First-principles data

formula & case & functional & remark & result \\
\hline
polar orthorhombic Hf$_{0.5}$Zr$_{0.5}$O$_{2}$ whose cation sites are 6.25% La and 3.12% Ti, with 1.56% of the O sites vacant to compensate & stress-free, one quasi-random Zr15Hf14La2TiO63 cell, lowest unconstrained path found for polarization reversal in 32 formula units & DFT (PBEsol) & not checked against measurements & polarization switching barrier 19.4 meV per formula unit \\
polar orthorhombic (Pca21) ZrO2 with La on 12.5% of the cation sites and Nb on 12.5% of the cation sites & stress-free, one quasi-random Zr24La4Nb4O64 cell, uniform polarization reversal through the tetragonal structure & DFT (PBEsol) & not checked against measurements; the polar phase is strongly distorted & polarization switching barrier 13.2 meV per formula unit; reaction energy of polarization switching, E$_{final}$ − E$_{initial}$, without dopant rearrangement -3.0 meV per formula unit; spontaneous polarization P$_{s}$ (half the switched charge along c) 39.5 μC cm⁻² \\
wurtzite AlN alloyed with Y at 16.7% of cation sites, with Y filling contiguous (0001) planes in turn & stress-free, Al40Y8N48 cell, uniform polarization reversal through the layered hexagonal structure & DFT (PBEsol) & not checked against measurements & polarization switching barrier 194.4 meV per formula unit; reaction energy of polarization switching, E$_{final}$ − E$_{initial}$, without dopant rearrangement -0.1 meV per formula unit \\
Ca-doped polar orthorhombic Hf$_{0.5}$Zr$_{0.5}$O$_{2}$ (Pca2₁) with Ca on 3.12% of cation sites and charge-compensating vacancies on 1.56% of O sites & (001) film at +1% biaxial strain, one quasi-random Zr16Hf15CaO63 cell, uniform polarization reversal with oxygen crossing the cation planes, through Pbcm & DFT-LDA & not checked against measurements & polarization switching barrier 148.4 meV per formula unit; reaction energy of polarization switching, E$_{final}$ − E$_{initial}$, without dopant rearrangement 0.5 meV per formula unit; spontaneous polarization P$_{s}$ (half the switched charge along c) 66.0 μC cm⁻² \\
GaN (wurtzite), Y content 4.17% of cation sites & stress-free, one quasi-random Ga46Y2N48 cell, uniform polarization reversal through the layered hexagonal structure & HSE06 on r²SCAN+rVV10 geometries & not checked against measurements & polarization switching barrier 455.3 meV per formula unit \\
polar orthorhombic Hf$_{0.5}$Zr$_{0.5}$O$_{2}$ whose cation sites are 3.12% Gd and 3.12% Sc, with 1.56% of the O sites vacant to compensate & stress-free, one quasi-random Hf15Zr15GdScO63 cell, uniform polarization reversal with the polar and spacer layers swapping roles & DFT (r2SCAN) & not checked against measurements; another path to the same state is lower & polarization switching barrier 70.0 meV per formula unit \\
AlN (wurtzite), B content 8.33% of cation sites & (0001) film at +3% biaxial strain, one quasi-random Al44B4N48 cell, uniform polarization reversal through the layered hexagonal structure & r²SCAN+rVV10 & not checked against measurements & polarization switching barrier 233.6 meV per formula unit; reaction energy of polarization switching, E$_{final}$ − E$_{initial}$, without dopant rearrangement 0.0 meV per formula unit \\
Gd- and Nb-codoped o-Hf$_{0.5}$Zr$_{0.5}$O$_{2}$ (Pca2₁), Gd at 12.5% and Nb at 12.5% of the cation sublattice & stress-free, one quasi-random Hf12Zr12Gd4Nb4O64 cell, uniform polarization reversal with oxygen crossing the cation planes, through Pbcm & DFT (PBEsol) & not checked against measurements & polarization switching barrier 122.1 meV per formula unit; reaction energy of polarization switching, E$_{final}$ − E$_{initial}$, without dopant rearrangement 0.8 meV per formula unit; spontaneous polarization P$_{s}$ (half the switched charge along c) 66.7 μC cm⁻² \\
orthorhombic Pca2₁ ZrO$_{2}$ & (111) film at +1% biaxial strain, lowest unconstrained path found for polarization reversal in 32 formula units & HSE06 on r²SCAN+rVV10 geometries & not checked against measurements; the saddle is unconfirmed; may be too low & polarization switching barrier 38.8 meV per formula unit \\
polar o-ZrO$_{2}$ with 6.25% of the cations replaced by Ce & stress-free, one quasi-random Zr30Ce2O64 cell, uniform polarization reversal with the polar and spacer layers swapping roles & r²SCAN+rVV10 & not checked against measurements & polarization switching barrier 32.1 meV per formula unit; reaction energy of polarization switching, E$_{final}$ − E$_{initial}$, without dopant rearrangement 0.0 meV per formula unit; spontaneous polarization P$_{s}$ (half the switched charge along c) 50.9 μC cm⁻² \\
polar o-Hf$_{0.5}$Zr$_{0.5}$O$_{2}$ with 3.12% of the cations replaced by Si & stress-free, one quasi-random Zr16Hf15SiO64 cell, uniform polarization reversal with the polar and spacer layers swapping roles & HSE06 on r²SCAN+rVV10 geometries & not checked against measurements; may be too low, as this method's own top may lie elsewhere; another path to the same state is lower & polarization switching barrier 35.7 meV per formula unit \\
Pca2₁ HfO$_{2}$ with 6.25% Sr on cation sites and compensating vacancies on 3.12% of O sites, dopants filling adjacent cation planes perpendicular to the b axis in turn & stress-free, Hf30Sr2O62 cell, lowest unconstrained path found for polarization reversal in 32 formula units & DFT (PBEsol) & not checked against measurements; may be too low & polarization switching barrier 41.0 meV per formula unit \\